Computed values

a bilayer of PtSSe (Se-Pt-S from the bottom) on H-MoTe2 midway between AbA BaC and AbA CbA stacking (sites lettered from the bottom, anions in capitals, strained to a common lattice) was studied in rev-vdW-DF2 (remark: not checked against measurements; sensitive to the choice of valence shells), where its relative energy with respect to AbA BaC stacking equals 27.75 meV per unit cell and its interlayer separation measured between the facing planes of atoms equals 3.385 Å.